When the defect-pyrochlore polymorph of CdSnO₃ (stress-free, space group Fd-3m) is calculated with r2SCAN+rVV10 (remark: not checked against measurements; the defect-pyrochlore cell's phonons weren't tested), the avg. bond distance for Cd is 2.434 Å, the Cd-site ECoN is 6, the avg. bond distance for Sn is 2.050 Å and the Sn-site ECoN is 6.